a-InGaZnO4, O atom (bonded to 1 In, 1 Ga and 1 Zn; 2.82 Å from the defect) at interstitial H (charge -1; as a hydroxyl; nearest metals Zn at 2.4 Å, Ga at 2.5 Å, Ga at 2.5 Å, In at 2.7 Å and Zn at 3.2 Å) by DFT (r2SCAN) (remark: such values missed their lab check; a learned potential made the glass; metals trap two of the electrons, and in HSE06 such forms are almost never as stable as charge +1; includes a lasting rearrangement of the glass) -> ¹⁷O C_Q 5.16 MHz, EFG asymmetry parameter η 0.21